Computed values

[GGA-PBEsol] CdLaY (Cmcm, no. 63): elastic Debye temperature = 205.9 K
[GGA-PBEsol] LaNiAl2 (Cmcm): elastic Debye temperature = 347.9 K
[r2SCAN meta-GGA] Ni4ZnCuAl2 (Cmmm, no. 65): elastic Debye temperature = 477.9 K
[GGA-PBEsol] W3Ge4Si2 (C222, no. 21): elastic Debye temperature = 441.2 K
[GGA-PBEsol] WTiC2 (Amm2, no. 38): elastic Debye temperature = 589.6 K
[GGA-PBEsol] MoIr2Cu (I4/mmm, no. 139): elastic Debye temperature = 390.1 K
[MACE-MPA-0 (machine-learned potential)] Y3Lu3Al2O2 (Fmmm, no. 69): elastic Debye temperature = 332.7 K
[HSE06 hybrid DFT] HfRhPdZn (I-4m2): elastic Debye temperature = 317.2 K
[GGA-PBEsol] Pb2Cd2S3Se (R-3m): elastic Debye temperature = 231.6 K
[GGA-PBEsol] Hf6Nb2MoIn3 (Cmmm, no. 65): elastic Debye temperature = 268.4 K
[GGA-PBEsol] Hf2ZrAl3 (Cmmm, no. 65): elastic Debye temperature = 353.2 K
[SevenNet-0 (machine-learned potential)] La6AlInC2 (Fm-3m, no. 225): elastic Debye temperature = 204.7 K
[DFT-LDA] CdZn3TeSSe2 (Amm2): elastic Debye temperature = 241.4 K, energy of mixing from CdZn3S2Se2 and CdZn3Te2Se2 in the Amm2 structure = 52.80 meV/atom
[HSE06 hybrid DFT] Nb2Pt3 (Immm, no. 71): elastic Debye temperature = 354.6 K
[GGA-PBEsol] SnSiO4 (Cmmm, no. 65): elastic Debye temperature = 721.6 K
[PET-OMAD-S (machine-learned potential)] In3P2As (Imm2): elastic Debye temperature = 269.1 K
[HISS] CrAl2Ga2 (Fmmm, no. 69): elastic Debye temperature = 522.8 K
[GGA-PBEsol] BaTiP2 (R-3m): elastic Debye temperature = 346.5 K
[GGA-PBEsol] K2YScTe4 (P2/m): elastic Debye temperature = 210.1 K
[GGA-PBEsol] Na4GaI5 (C2/m, no. 12): elastic Debye temperature = 154.8 K
[GGA-PBEsol] Cd3Be2S4Se (R3m): elastic Debye temperature = 258.8 K
[HSE12s] Pb3MoO6 (R-3, no. 148): elastic Debye temperature = 158.2 K
[GGA-PBEsol] CaCdPH (P63mc, no. 186): elastic Debye temperature = 375.2 K
[DFT-LDA] Sc2SeS (R-3m, no. 166): elastic Debye temperature = 447.1 K
[PBEsol+D3(BJ)-ATM] CaCdNH (P63mc): elastic Debye temperature = 408.7 K
[GGA-PBEsol] GeSi3C6 (Cm): elastic Debye temperature = 984.1 K
[HSE06 hybrid DFT] HfIn2Zn (I-4m2, no. 119): elastic Debye temperature = 271.3 K
[GGA-PBEsol] Mg2HgZn3Te6 (P3m1, no. 156): elastic Debye temperature = 184.5 K
[GGA-PBEsol] Ta4Au (Fmmm, no. 69): elastic Debye temperature = 223.8 K
[HSE06 hybrid DFT] La2AlCd (P4/mmm, no. 123): elastic Debye temperature = 230.1 K
[GGA-PBEsol] In2S2Se (Immm, no. 71): elastic Debye temperature = 255.9 K
[HSE06 hybrid DFT] NaCd2AlS4 (I-42m, no. 121): elastic Debye temperature = 260.0 K